Simulation summary

r2SCAN run on Pt4CoCuAl6 in I4/mmm (remark: doubtful: the cell and its end members may not have kept one structure) finished: mixing energy relative to Pt2CoAl3 and Pt2CuAl3 in the P4/mmm structure = 5.574 meV per atom